First-principles data

* Si(111), with one H on each top Si atom, etch step (*Si)SiH2(OH) + HCl(g) → *SiH + SiH2Cl(OH)(g) (HCl breaking the last Si-Si back bond), 1.15 nm² cell: r2SCAN+rVV10 change in the cell's outward dipole (at the transition state, from the surface before the step) -0.16 e Å, Hirshfeld charge of the reacting Cl atom (at the transition state) -0.20 e, Hirshfeld charge of the reacting H atom (at the transition state) -0.02 e, change in the cell's outward dipole (after the step, with any gaseous product gone, from the surface before the step) 0.12 e Å
* α-cristobalite SiO2(101) with 4.9 single silanols per nm², etch step (*O)3TiF + H2O(g) → (*O)2TiF(OH)···*OH (H2O adding across the Ti-O back bond; Ti in place of the reacting Si atom), 1.63 nm² cell: r2SCAN+rVV10 change in the cell's outward dipole (with the products adsorbed, from the surface before the step) 0.03 e Å